compound  symmetry  theory  result
Hg2GeSe  Pmn21  r²SCAN+rVV10  volume 25 Å^3/atom
Zr2AuGa3  Cm  r2SCAN meta-GGA  average Bader volume per Zr atom 15.6 Å3; average Bader volume per Au atom 23.5 Å3; average Bader volume per Ga atom 17.5 Å3